Simulation summary

amorphous In-Ga-Zn oxide (In:Ga:Zn = 1:3:2), Ga atom (bonded to 4 O at 1.82 to 1.92 Å), defect-free, quenched sample 1
functional: r²SCAN with semicore states
remark: such values missed their lab check; a learned potential made the glass
⁷¹Ga quadrupole coupling C_Q (eQV_zz/h): -16.7 MHz

low-density amorphous structure of InGaZnO4 at 5.24 grams per cubic centimetre, Ga atom (bonded to 4 O; 3.22 Å from the defect) at interstitial H (charge +1; as a hydroxyl; nearest metals Zn at 2.6 Å, Zn at 2.6 Å, In at 2.8 Å, In at 2.9 Å and Ga at 3.2 Å)
functional: DFT (r2SCAN)
remark: such values missed their lab check; a learned potential made the glass
⁷¹Ga quadrupole coupling C_Q (eQV_zz/h): 20.8 MHz
electric-field-gradient (EFG) asymmetry η: 0.61

amorphous oxide with a metal composition of In:Ga:Zn = 2:1:1, Ga atom (bonded to 4 O at 1.84 to 1.86 Å), defect-free, melt-quenched sample 3
functional: r²SCAN with semicore states
remark: such values missed their lab check; a learned potential made the glass
⁷¹Ga quadrupole coupling C_Q (eQV_zz/h): -10.6 MHz

amorphous oxide with a metal composition of In:Ga:Zn = 3:1:2, Ga atom (bonded to 5 O; 3.18 Å from the defect) at an O vacancy holding two H (charge +2; as one H on metal and a hydroxyl; the missing O was bonded to 2 In and 1 Ga; nearest metals In at 2.1 Å, In at 2.4 Å, Ga at 2.4 Å, Ga at 3.2 Å and Zn at 3.5 Å)
functional: DFT (r2SCAN)
remark: such values missed their lab check; a learned potential made the glass
⁷¹Ga quadrupole coupling C_Q (eQV_zz/h): -19.2 MHz
electric-field-gradient (EFG) asymmetry η: 0.80

Ga2O3 (amorphous), Ga atom (bonded to 4 O at 1.84 to 1.90 Å) (the lower in coupling of 2 such), defect-free, melt-quenched sample 4
functional: r²SCAN with semicore states
remark: such values missed their lab check; a learned potential made the glass
⁷¹Ga quadrupole coupling C_Q (eQV_zz/h): 13.3 MHz

non-crystalline In-Ga oxide of metal composition In:Ga = 3:1, Ga atom (bonded to 5 O; 3.46 Å from the defect) at interstitial H (charge -1; as H on metal; nearest metals In at 1.8 Å, In at 2.0 Å, Ga at 3.3 Å, Ga at 3.4 Å and Ga at 3.5 Å)
functional: HSE06 on r²SCAN geometries
remark: such values missed their lab check; a learned potential made the glass; usually not the lowest form at this charge; includes a lasting rearrangement of the glass; the sign means little, as η is near 1
⁷¹Ga quadrupole coupling C_Q (eQV_zz/h): -18.5 MHz

amorphous oxide with a metal composition of In:Ga:Zn = 1:2:1, Ga atom (bonded to 5 O at 1.87 to 1.98 Å), defect-free, melt-quenched sample 4
functional: LAK on r²SCAN geometries
remark: such values missed their lab check; a learned potential made the glass
⁷¹Ga quadrupole coupling C_Q (eQV_zz/h): 14.8 MHz

amorphous In-Ga-Zn oxide (In:Ga:Zn = 1:4:1), Ga atom (bonded to 4 O; 3.66 Å from the defect) at an O vacancy (charge 0; the missing O was bonded to 1 In and 1 Ga; nearest metals Ga at 1.6 Å, In at 1.7 Å, Ga at 2.8 Å, Zn at 3.0 Å and Ga at 3.7 Å)
functional: DFT (r2SCAN)
remark: such values missed their lab check; a learned potential made the glass
⁷¹Ga quadrupole coupling C_Q (eQV_zz/h): -12.6 MHz
electric-field-gradient (EFG) asymmetry η: 0.39

non-crystalline In-Ga oxide of metal composition In:Ga = 1:5, Ga atom (bonded to 5 O; 3.01 Å from the defect) at an O vacancy holding one H (charge -1; as H on metal; the missing O was bonded to 1 In and 3 Ga; nearest metals Ga at 1.5 Å, Ga at 2.1 Å, Ga at 2.1 Å, In at 2.3 Å and In at 3.5 Å)
functional: LAK on r²SCAN geometries
remark: such values missed their lab check; a learned potential made the glass; metals trap two of the electrons, and in HSE06 such forms are almost never as stable as charge +1
⁷¹Ga quadrupole coupling C_Q (eQV_zz/h): 11.6 MHz

amorphous In-Ga-Zn oxide (In:Ga:Zn = 1:1:2), Ga atom (bonded to 5 O; to 4 O without the defect; 2.51 Å from the defect) at interstitial H (charge -1; as a hydroxyl; nearest metals Ga at 2.5 Å, In at 2.7 Å, Ga at 2.8 Å, In at 3.0 Å and Zn at 3.1 Å)
functional: HSE06 on r²SCAN geometries
remark: such values missed their lab check; a learned potential made the glass; the structure isn't a minimum in HSE06; metals trap two of the electrons, and in HSE06 such forms are almost never as stable as charge +1; includes a lasting rearrangement of the glass
⁷¹Ga quadrupole coupling C_Q (eQV_zz/h): -26.6 MHz

amorphous oxide with a metal composition of In:Ga:Zn = 4:2:3, Ga atom (bonded to 4 O at 1.82 to 1.89 Å), defect-free, melt-quenched sample 4
functional: DFT (r2SCAN)
remark: such values missed their lab check; a learned potential made the glass
⁷¹Ga quadrupole coupling C_Q (eQV_zz/h): 10.2 MHz
electric-field-gradient (EFG) asymmetry η: 0.88

amorphous oxide with a metal composition of In:Ga:Zn = 2:3:1, Ga atom (bonded to 4 O; 2.98 Å from the defect) at interstitial H (charge -1; as H on metal; nearest metals In at 1.8 Å, Ga at 1.8 Å, Zn at 2.8 Å, Ga at 3.0 Å and In at 3.1 Å)
functional: DFT (r2SCAN)
remark: such values missed their lab check; a learned potential made the glass; usually not the lowest form at this charge; the sign means little, as η is near 1
⁷¹Ga quadrupole coupling C_Q (eQV_zz/h): -19.9 MHz
electric-field-gradient (EFG) asymmetry η: 0.92